## Nb2MoVO8 in Cmm2
r2SCAN results
remark: not the ground state; doubtful
volume: 11.2 Å³/atom

## ordered InP0.2As0.4Sb0.4 in Imm2, No. 44, -1.5% biaxial strain in the (001) plane
MACE-MPA-0+D3(BJ) (machine-learned potential) results
volume: 30.0 Å³/atom

## ordered Cu3Sn0.5Si0.5 in Pmm2, No. 25, +1.2% uniaxial strain along [010]
PET-OMAD-S (machine-learned potential) results
volume: 12.7 Å³/atom

## PtPd2NiSi4 in Pm
PBE results
volume: 14.5 Å³/atom

## Ti3Co3Ge2Si in P-6, No. 174
RPBE results
volume: 13.8 Å³/atom

## In2B3As5 in Imm2, No. 44
r2SCAN results
volume: 18.7 Å³/atom

## FeCo9 in Amm2, No. 38
PET-OMat-S (machine-learned potential) results
volume: 10.8 Å³/atom

## VFeN2 in P-4m2, No. 115
PBEsol results
volume: 9.8 Å³/atom